Compound; Space group; System; Method; On-site force constant of Er (softest direction) [eV/Å²]; On-site force constant of Er (intermediate direction) [eV/Å²]; On-site force constant of Er (stiffest direction) [eV/Å²]
4H-SiC; -; Er on C's site, 4H polytype, quasi-cubic (k) C site, charge +2, 1 unpaired electron, Er relaxed off the site; DFT (r2SCAN); 9.5; 18.9; 40.3
ZnInGaO₄; R3m, No. 160; erbium replacing gallium (Er(Ga)), ordered structure, neutral charge state; DFT (r2SCAN); 18.8; 23.5; 23.5
wurtzite AlN; -; erbium replacing aluminum (Er(Al)), zero net charge; DFT (PBEsol); 20.5; 25.6; 25.6